{"formula": "beta-Ga₂O₃", "sg": "No. 12", "case": "Mg_Ga–Si_Ga pair, charge +1, spin 1/2, on the Ga site with 4 O at a mean 1.84 Å and the Ga site with 6 O at a mean 2.00 Å, about C1 symmetry, nucleus: Ga with 6 O at 1.94 to 2.09 Å, 2.09 Å from the atom with the most spin", "xc": "r2SCAN on HSE06 geometries", "remark": "the isotropic part lacks core polarization; in a test radical the isotropic part was over 25% off the all-electron value", "isotropic hf interaction constant a of ⁶⁹Ga [MHz]": -45.1, "⁶⁹Ga anisotropic hyperfine parameter b (A∥ = a + 2b) [MHz]": -0.65}
{"formula": "amorphous In-Ga-Zn oxide (In:Ga:Zn = 2:3:1)", "case": "hydroxyl's H at interstitial H (charge +1)", "xc": "HSE06 on r2SCAN geometries", "remark": "such values missed their lab check, which had only other elements; a learned potential made the glass; some sites aren't minima in HSE06; some sites include a lasting rearrangement of the glass", "average of abs(C_Q) for hydrogen-2 over the 6 sites where the O it is bound to is bonded to 3 In [MHz]": 0.238, "absolute ²H quadrupole coupling constant C_Q, averaged over the 9 sites where the attached O is coordinated by 1 In and 1 Ga [MHz]": 0.234, "absolute ²H quadrupole coupling constant C_Q, averaged over the 3 sites where the attached O is coordinated by 1 In and 2 Ga [MHz]": 0.218, "size of the quadrupole coupling C_Q of ²H (mean over the 4 sites where its O is bonded to 1 In, 1 Ga and 1 Zn) [MHz]": 0.238}
{"formula": "In-Zn-O in the amorphous phase (In:Zn at. ratio 1:2)", "case": "Zn atom (bonded to 5 O; 3.71 Å from the defect) at interstitial H (charge -1; as H on metal; nearest metals Zn at 1.6 Å, In at 1.8 Å, Zn at 2.3 Å, Zn at 3.3 Å and In at 3.4 Å)", "xc": "LAK on r2SCAN geometries", "remark": "such values missed their lab check; a learned potential made the glass; usually not the lowest form at this charge; the sign means little, as η is near 1", "⁶⁷Zn quadrupole coupling constant (C_Q) [MHz]": -25.2}
{"formula": "In-Ga-O in the amorphous phase (In:Ga at. ratio 1:5)", "case": "O atom (bonded to 1 In and 2 Ga; 3.86 Å from the defect) at an O vacancy holding two H (charge +2; as one H on metal and a hydroxyl; the missing O was bonded to 1 In and 2 Ga; nearest metals Ga at 1.8 Å, Ga at 1.9 Å, In at 2.3 Å, Ga at 3.1 Å and Ga at 3.3 Å)", "xc": "LAK on r2SCAN geometries", "remark": "such values missed their lab check; a learned potential made the glass", "¹⁷O C_Q [MHz]": 5.88}